| formula | symmetry | theory | result |
|---|---|---|---|
| AlAg6Mg | P-6m2 | r2SCAN meta-GGA | volume 17 Å³/atom |
| NaKP3 | Fmmm | r2SCAN meta-GGA | formation energy -0.5 eV/atom |
| SbTe5 | P2/m | r2SCAN+rVV10 | plasma frequency 5.83 eV; rms Fermi velocity 9.55 ×10⁵ m/s; resistivity times mean free path 14.8 ×10⁻¹⁶ Ω m²; lowest plasma frequency 2.00 eV; highest plasma frequency 7.33 eV; resistivity times mean free path along best axis 9.67 ×10⁻¹⁶ Ω m² |
| CuSr2S3 | Immm | r2SCAN meta-GGA | field gradient Vzz (Sr) -1.26 ×10²¹ V/m²; field gradient's asymmetry (Sr) 0.12; quadrupole coupling size (Sr) 9.30 MHz; highest NQR line (Sr) 1.55 MHz; field gradient Vzz (Cu) -1.86 ×10²¹ V/m²; field gradient's asymmetry (Cu) 0.80 |
| CuBiNaBr5 | C2/c | r2SCAN+rVV10 | formation energy -0.9 eV/atom |
| Al2Ag2Y | I4/mmm | r2SCAN meta-GGA | absorption of a small sphere in water (400 to 700 nm) 20 μm²/μm³; absorption of a small sphere in water (700 to 1350 nm) 5.8 μm²/μm³ |
| Mg3IrAl3Ge2 | P-62m | r2SCAN meta-GGA | states at the Fermi level 0.43 per eV per atom |
| Na2CO3 | P63/mmc | r2SCAN meta-GGA | electrons per atom (filled shells, C 2p) 1.4; band centre from the valence band top (filled shells, C 2p) -6.17 eV; electrons per atom (filled shells, O 2p) 4.9; band centre from the valence band top (filled shells, O 2p) -3.25 eV |
| CsSbO3 | R-3 | r2SCAN+rVV10 | electron mass (in the ab plane) 0.38 m_e; electron mass (along c) 0.71 m_e |
| barium indium oxide (Ba2In2O5) | I-42m | r2SCAN shifted to the HSE06 gap | onset of direct absorption at 1 per μm 3.33 eV; calculated onset above band gap 0.31 eV; onset of direct absorption at 10 per μm 3.92 eV; direct absorption at 589 nm 0.00 per μm; efficiency of an ideal solar cell 0.5 μm thick by direct absorption 1.8 % |
| C10H9NO6 | P-1 | r2SCAN+rVV10 | electron density of states mass 11 m_e; effective density of conduction states at 300 K 9.7e+20 per cm³; distance to the next conduction band 0.00 eV; hole mass 7.6 m_e; hole density of states mass 13 m_e; effective density of valence states at 300 K 1.2e+21 per cm³ |
| Nb11Ru | Immm | r2SCAN meta-GGA | volume 18 Å³/atom |